Crystal  Symmetry  Case  Functional  Remark  Result  experimental value
Mg2PdPtH8  C2/m, monoclinic  -  GGA-PBEsol  -  electronic density of states near the Fermi level (within about 0.4 eV) 0.047 states/eV per atom  -
HfTaS2Se2  P2/m, monoclinic  -  optB88-vdW+SOC  -  electronic density of states near the Fermi level (within about 0.4 eV) 0.409 states/eV per atom  -
Ba4Ir2Pt2C3N  Fmmm  -  LAK  -  electronic density of states near the Fermi level (within about 0.4 eV) 0.366 states/eV per atom  -
MnPd  P4/mmm, tetragonal  -  WC  -  electronic density of states near the Fermi level (within about 0.4 eV) 0.561 states/eV per atom; largest on-site spin moment 3.530 μ_B  MnPd (CuAuI type, P4/mmm): ordered moment = 4.4 μB (for Mn, 298 K, neutron diffraction)
Sc4PAsBiSb  P2/m, monoclinic  -  WC  -  electronic density of states near the Fermi level (within about 0.4 eV) 0.293 states/eV per atom  -
In6Sb3Te2Se  C2/m, monoclinic  -  r²SCAN  -  electronic density of states near the Fermi level (within about 0.4 eV) 0.331 states/eV per atom  -
IrCo2Ga3  P4/mmm, tetragonal  -  DFT-LDA  -  electronic density of states near the Fermi level (within about 0.4 eV) 0.527 states/eV per atom; spin polarization ratio near the Fermi energy 3.03 %; largest on-site spin moment 0.131 μ_B  -
MoIr2Zn  Cmmm, orthorhombic  -  mBEEF  -  electronic density of states near the Fermi level (within about 0.4 eV) 0.499 states/eV per atom  -
LaAu2Zn2  Fmmm, orthorhombic  -  DFT-LDA  -  electronic density of states near the Fermi level (within about 0.4 eV) 0.582 states/eV per atom  -
Re4S4Te3Se  R3m  +0.5% biaxial strain in the (0001) plane  GGA-PBEsol  -  electronic density of states near the Fermi level (within about 0.4 eV) 0.148 states/eV per atom; elastic strain energy 0.566 meV atom⁻¹; half-trace of the in-plane stress tensor (compression negative) 0.881 GPa  -
La4Au2Zn5Ag  Fmm2, orthorhombic  -  HSE  -  electronic density of states near the Fermi level (within about 0.4 eV) 0.648 states/eV per atom  -
WIrRh2  Cmcm  -  DFT-LDA  -  electronic density of states near the Fermi level (within about 0.4 eV) 0.684 states/eV per atom  -
Ba2Ca8ZnCd  I4/mmm, tetragonal  -  DFT-LDA  -  electronic density of states near the Fermi level (within about 0.4 eV) 1.222 states/eV per atom  -
YTe2  P4/nmm, tetragonal  -  r2SCAN+SOC  doubtful  electronic density of states near the Fermi level (within about 0.4 eV) 0.156 states/eV per atom  -
ScRhCoCd  Imm2, orthorhombic  -  HSE  -  electronic density of states near the Fermi level (within about 0.4 eV) 0.547 states/eV per atom; spin polarization ratio near the Fermi energy -24.82 %; largest on-site spin moment 1.869 μ_B  -
CaMo2O5  P21/m  +3% biaxial strain in the (100) plane  r2SCAN+SOC  -  electronic density of states near the Fermi level (within about 0.4 eV) 0.441 states/eV per atom  -